Calculated properties

crystal; space group; system; method; remark; result
strontium molybdate(IV); Imma; +1.6% biaxial strain in the (001) plane, other dimensions held; LDA; -; density of electronic states g(E) within roughly 0.4 eV on either side of the Fermi level 0.395 states/eV per atom
barium platinate; P63/mmc; on the lattice of BaNiO3; r2SCAN; doubtful; mh* (harmonic average over directions) 0.732 mₑ
As2 Ni8 P1; C2/m; -; PBEsol; -; min. optical phonon freq. at Γ (imag. as negative) 12.50 cm-1
Cu2GeTe3; Cm; -; MACE-MPA-0 (machine-learned potential); -; volume per atom 28.0 Å3/atom
carbon disulfide; P42/mnm; -; vdW-DF-cx; doubtful; mh* (harmonic average over directions) 0.973 mₑ
Lu2 Nb2 O9 Si1; C2/m; -; HSE06; -; calculated Eg 0.91 eV
Hf1 Se1 Te3; Ama2; -; SevenNet-l3i5 (machine-learned potential); -; formation energy per atom -0.61 eV per atom
AlIn2Sb3; Imm2; +2% uniaxial strain along [100]; PBEsol; -; volume per atom 26.1 Å3/atom
PtPdCu3; Imm2; on the lattice of PtPdNi3; r2SCAN; -; density of electronic states g(E) within roughly 0.2 eV on either side of the Fermi level 0.471 states/eV per atom
Ca2CoPtN; P4/mmm; -; PET-OMat-S (machine-learned potential); -; formation energy per atom -0.71 eV per atom
ZrMn2P2; I4/mmm; -; optPBE-vdW; -; calculated Eg 0.00 eV
C2 Ca1 O6 Sn1; R-3; +3% biaxial strain in the (0001) plane; GW (G0W0 from HSE06); -; calculated Eg 6.10 eV
Co2 Ir1 Mo1 Si5; Cm; -; MACE-MPA-0 (machine-learned potential); -; volume per atom 14.4 Å3/atom
C6H14P4O4Te2; P-1; +2.4% biaxial strain in the (001) plane; rVV10; -; electron effective mass 0.98 mₑ
C6H9N3S2; P21; -; r2SCAN+D3(BJ)-ATM; -; volume per atom 11.7 Å3/atom
Ag1 Co4 Ti5; P4/mmm; -; PET-OMat-S (machine-learned potential); -; volume per atom 14.1 Å3/atom
Zr8In4Al3Ga; I4/mmm; -; r2SCAN; -; formation energy per atom -0.49 eV per atom
tetragonal triuranium silicide; -; -; MACE-MPA-0 (machine-learned potential); -; total-energy difference E − E_Pm-3m -15.97 meV per atom
P1 Pt1; R-3m; -; rev-vdW-DF2; -; formation energy per atom -0.25 eV per atom
rhombohedral perovskite BiAlO3; -; -1% biaxial strain in the (11-20) plane; PBEsol; -; volume per atom 10.8 Å3/atom
Co1 Ni1 Ru2 Si4 Sr4; C2; -; r2SCAN+rVV10; -; volume per atom 23.7 Å3/atom
stannite-type copper zinc silicon sulfide; -; +0.8% biaxial strain in the (110) plane; PBEsol; -; "photon energy at which the absorption coefficient reaches 10 μm⁻¹ 2.543 eV; power reflection coefficient at 589 nm 27.91 %; index of refraction n for 589 nm light 3.227; extinction coefficient κ (λ = 589 nm) 0.194; index of refraction n for 193 nm light 2.540; extinction coefficient κ (λ = 193 nm) 1.852"
B2 Fe1 W1; Pnma; +2% uniaxial strain along [001], other dimensions held; PET-OMat-S (machine-learned potential); -; "strain energy per atom 5.027 meV per atom; stress along the uniaxial loading direction (positive for tension) 7.874 GPa"
LaYO3; R-3; -1.5% biaxial strain in the (11-20) plane; TPSS; -; calculated minimum direct energy gap 4.572 eV